{"formula": "hydrolytic cleavage of the Si-O bond in aqueous Si(CH3)2(OH)-OSi(OH)3 (a cluster representing a low-k OSG dielectric)", "case": "3 further explicit waters, in pure water, a second alternative to the lowest path found, associative path", "xc": "ωB97M-V/C-PCM//B3LYP-D4", "remark": "this method missed its lab check", "Gibbs energy barrier at 25 °C (largest rise from the reactants or any minimum reached first) [kJ/mol]": 150.9}
{"formula": "aqueous cleavage of the Sn-O bond of Sn(OH)3-OIn(OH)2(H2O) (a cluster model of an oxide of In, Ga, Zn or Sn, such as IGZO or ITO) by HF", "case": "3 additional explicit waters, etchant concentration 1 mol/L, via initial coordination of the entering group to the metal", "xc": "r2SCAN-D4/SMD//B3LYP-D4", "remark": "this method missed its lab check; the metal has fewer neighbors than in many solids, so may react far more easily than its film; the metal may hold too few waters; ωB97M-V's barriers on metals are below measured ones; forms with a further bridge, which can be much lower, were left out", "Gibbs energy barrier at 25 °C (largest rise from the reactants or any minimum reached first) [kJ/mol]": 52.8, "log10 of the Eyring rate per bond in s⁻¹ (25 °C, 1 mol/L of etchant)": 3.5}
{"formula": "aqueous wet-etch step in which two HF together break the Si-O bond of the SiO2 model Si(OH)3-OSi(OH)3", "case": "3 additional explicit water molecules, 1 M preassociated etchant, alternative associative pathway, not the lowest path found", "xc": "ωB97M-V/C-PCM//B3LYP-D4", "remark": "this method missed its lab check", "Gibbs energy barrier at 25 °C (largest rise from the reactants or any minimum reached first) [kJ/mol]": 53.6}
{"formula": "wet chemical oxidation of the Si-Si bond in silicon (cluster model Si(OH)F2-SiH3) by aqueous HO2⁻", "case": "stepwise oxidation mechanism, 3 additional explicit waters, etchant concentration 1 mol/L", "xc": "LC-ωPBE-D3(BJ)/SMD//B3LYP-D4", "remark": "this method missed its lab check", "Gibbs energy barrier at 25 °C (largest rise from the reactants or any minimum reached first) [kJ/mol]": 45.0, "log10 of the Eyring rate per bond in s⁻¹ (25 °C, 1 mol/L of etchant)": 4.9}